Q: What does r²SCAN give for CsCl-type AgCd (+2.4% uniaxial strain along [111], other dimensions held)?
A: The mean distance to the closest neighbouring atom is 2.904 Å, the d_min(Ag–first shell) is 2.904 Å and the distance from silver to the furthest atom in its first coordination sphere is 2.965 Å.

Task: estimate the PBEsol result for ScCu2In (Fm-3m) (on the lattice of TiCu2In).
Answer: mean distance to the closest neighbouring atom 2.664 Å and ⟨d⟩ from the Sc site to its 8 NNs 2.664 Å

Q: What does PBEsol give for WMoCAl (P3m1) (on the lattice of WMoCSi)?
A: The mean distance to the closest neighbouring atom is 2.256 Å and the ⟨d⟩ from the Al site to its 6 NNs is 2.590 Å.

Task: estimate the PBEsol result for Be5Pt (F-43m) (on the lattice of Be5Co).
Answer: mean distance to the closest neighbouring atom 2.143 Å and ⟨d⟩ from the Pt site to its 16 NNs 2.410 Å

Task: estimate the PBEsol result for In2AlP2As (I-4m2) (on the lattice of In2GaP2As).
Answer: mean distance to the closest neighbouring atom 2.482 Å and ⟨d⟩ from the Al site to its 4 NNs 2.403 Å

Task: estimate the r²SCAN result for AlBNAs (R3m) (+2.4% biaxial strain in the (10-10) plane, other dimensions held).
Answer: mean distance to the closest neighbouring atom 1.812 Å, d_min(As–first shell) 2.058 Å and distance from arsenic to the furthest atom in its first coordination sphere 2.080 Å

Task: estimate the PBEsol result for LuNi2Sn (Fm-3m) (on the lattice of LiNi2Sn).
Answer: mean distance to the closest neighbouring atom 2.563 Å and ⟨d⟩ from the Lu site to its 8 NNs 2.563 Å

Q: What does PBEsol give for ScH2 (Fm-3m) (on the lattice of LuH2)?
A: The mean distance to the closest neighbouring atom is 2.149 Å and the ⟨d⟩ from the Sc site to its 8 NNs is 2.149 Å.

Q: What does PBEsol give for AgLi (I41/amd) (remark: doubtful)?
A: The mean distance to the closest neighbouring atom is 2.767 Å.

Task: estimate the PBEsol result for body-centered cubic Mo (+4.5% shear strain between [001] and [110]).
Answer: mean distance to the closest neighbouring atom 2.653 Å, d_min(Mo–first shell) 2.653 Å and distance from molybdenum to the furthest atom in its first coordination sphere 2.768 Å

Q: What does PBEsol give for TaAs (I41md) (on the lattice of TaP)?
A: The mean distance to the closest neighbouring atom is 2.515 Å and the ⟨d⟩ from the As site to its 6 NNs is 2.517 Å.

Task: estimate the PBEsol result for SrSn2Sb2 (P-3m1) (on the lattice of SrZn2Sb2).
Answer: mean distance to the closest neighbouring atom 2.913 Å and ⟨d⟩ from the Sn site to its 4 NNs 2.982 Å